Calculated properties

[PBEsol] monoclinic AuLaSe2 (space group #12), -3% biaxial strain parallel to (001): lowest q = 0 optical phonon frequency ν_opt (minus sign if imaginary) = 16.44 cm⁻¹
[r2SCAN+rVV10] hexagonal Ge2Bi2Te5: lowest q = 0 optical phonon frequency ν_opt (minus sign if imaginary) = -51.26 cm⁻¹
[PBEsol] hexagonal Zr2Se (space group #194), +1.5% biaxial strain parallel to (11-20): lowest q = 0 optical phonon frequency ν_opt (minus sign if imaginary) = 76.64 cm⁻¹
[r2SCAN] monoclinic CdBaLi2Sb2 (space group #12): lowest q = 0 optical phonon frequency ν_opt (minus sign if imaginary) = 49.66 cm⁻¹
[PBEsol] Ti2NbC (space group C2/m): lowest q = 0 optical phonon frequency ν_opt (minus sign if imaginary) = 62.66 cm⁻¹, electron-phonon mass enhancement parameter λ = 0.548, electronic mean free path at T = 300 K = 3.432 nm
[PET-OMat-S (machine-learned potential)] trigonal SnAg2Au (space group #156): lowest q = 0 optical phonon frequency ν_opt (minus sign if imaginary) = 39.04 cm⁻¹
[r2SCAN] monoclinic Bi3Au6Te2Se (space group #8): lowest q = 0 optical phonon frequency ν_opt (minus sign if imaginary) = 23.40 cm⁻¹
[PET-OMat-S (machine-learned potential)] tetragonal Al3Co2 (space group #139): lowest q = 0 optical phonon frequency ν_opt (minus sign if imaginary) = 168.5 cm⁻¹
[PET-OMAD-S (machine-learned potential)] orthorhombic Ga4NAs3 (space group #38): lowest q = 0 optical phonon frequency ν_opt (minus sign if imaginary) = 38.58 cm⁻¹
[PET-MAD-S 1.6 (machine-learned potential)] rhombohedral AuSr2As (space group #160): lowest q = 0 optical phonon frequency ν_opt (minus sign if imaginary) = 57.69 cm⁻¹, isotropic average of the lattice thermal conductivity tensor at 300 K = 1.131 W/(m·K), lattice thermal conductivity perpendicular to the c axis at 300 K = 1.136 W/(m·K), lattice thermal conductivity in the c direction at 300 K = 1.121 W/(m·K), mean phonon thermal conductivity κ_ph at 300 K, excluding phonon-isotope scattering = 1.132 W/(m·K)
[SOGGA] tetragonal Ga2Ag2La (space group #139): lowest q = 0 optical phonon frequency ν_opt (minus sign if imaginary) = 54.29 cm⁻¹
[r2SCAN] BaAg2Si2 (space group I4/mmm), on the lattice of BaAg2Ge2: lowest q = 0 optical phonon frequency ν_opt (minus sign if imaginary) = 56.10 cm⁻¹
[SevenNet-0 (machine-learned potential)] SiGe5 (space group Imm2): lowest q = 0 optical phonon frequency ν_opt (minus sign if imaginary) = 70.14 cm⁻¹
[SevenNet-0 (machine-learned potential)] tetragonal Ga6P2As3Sb (space group #115), +3% biaxial strain parallel to (001): lowest q = 0 optical phonon frequency ν_opt (minus sign if imaginary) = 42.66 cm⁻¹
[LDA] orthorhombic GeIBr (space group #31): lowest q = 0 optical phonon frequency ν_opt (minus sign if imaginary) = 32.62 cm⁻¹
[HSE06] Cd2Zn3O5 (space group Cm), -1.2% uniaxial strain along [100]: lowest q = 0 optical phonon frequency ν_opt (minus sign if imaginary) = 61.29 cm⁻¹